First-principles data

r2SCAN meta-GGA gives NaCoH4 (Cmcm) a mass that the first step gives off as H2 of 2.35 %. r2SCAN meta-GGA predicts that K2LiAlH6 (Fm-3m) has a mass that the first step gives off as H2 of 3.13 %. r2SCAN meta-GGA gives NaRuAlH6 (F-43m) a mass that the first step gives off as H2 of 2.35 %. r2SCAN meta-GGA predicts that SrCa2RuH8 (P-3m1) has a mass that the first step gives off as H2 of 0.73 %. r2SCAN meta-GGA gives LaY2H6 (I4/mmm) a mass that the first step gives off as H2 of 0.62 %. r2SCAN meta-GGA gives La4RhH8 (Pm-3m) a mass that the first step gives off as H2 of 0.10 %. r2SCAN meta-GGA predicts that MgBeH4 (I4_1/a) has a mass that the first step gives off as H2 of 5.40 %. r2SCAN meta-GGA predicts that LiAlH4 (P2/c) has a mass that the first step gives off as H2 of 5.31 %. r2SCAN meta-GGA predicts that Sc5PdH4 (P4/mmm) has a mass that the first step gives off as H2 of 1.20 %. r2SCANh gives Mg3Be7H20 (P21) a mass that the first step gives off as H2 of 9.04 %.